At the rev-vdW-DF2 level, the band of the C-C stretch of CH3 bonded to C (mixed with the skeletal bend at C bonded to three C and Hf; one mode per cell) at the reacting site after the step O-H* + Hf(MeCp)2Me(OMe) → O-Hf(MeCp)2(OMe)* + CH4 on α-cristobalite SiO2(101) surface with 4.9 single silanol groups per nm² (1.6 nm² cell) (remark: the product may have lower forms) shows a ⟨d⟩ of the stretching bonds of 1.495 angstrom.